DFT results

formula	symmetry	case	functional	remark	result
Pb2 S1 Sn1 Te2	P-3m1, trigonal	-	DFT-r2SCAN	-	ΔEf -0.46 eV atom⁻¹
Co2AgSi4 (cobalt silver silicide)	R-3m, rhombohedral	-	DFT-PBEsol	-	incompressibility 138 GPa
OCl2	I41/amd	at 0.5 GPa	rev-vdW-DF2	doubtful	harmonic mean of the directional hole effective masses 1.754 m0
CaSnS3	Cmcm	on the lattice of SrSnS3	DFT-r2SCAN	-	incompressibility 45 GPa
NiPbH6	R-3m	-	DFT-HSE06	-	volume 9.1 Å³/atom
Au3Cu intermetallic	Pmmn, orthorhombic	-	DFT-r2SCAN	doubtful: two programs disagree under PBEsol	ρ 16.79 g/cc
Co4PtAl5	P4/mmm	-0.8% biaxial strain in the (001) plane	DFT-PBEsol	-	volume 11.8 Å³/atom
Hf2VSi2 (hafnium vanadium silicide)	P4/mbm, tetragonal	-	DFT (LDA)	-	average DOS within approximately ±0.2 eV of the Fermi level 0.500 states/eV per atom
PbCdSe2	I-42d	-	DFT (LDA)	-	volume 31.8 Å³/atom
H2 S1 Te1 Y2	P-3m1, trigonal	lattice fixed to that of La2STeH2	DFT-HSE06	-	computed minimum direct energy gap 2.403 eV
GdO2	Fm-3m	-	HISS	-	computed energy band gap 0.00 eV
Ba2CaNbO6	C2/m	-	SevenNet-0 (machine-learned potential)	-	lowest zone-centre optic mode frequency (negative when imaginary) -30.80 cm-1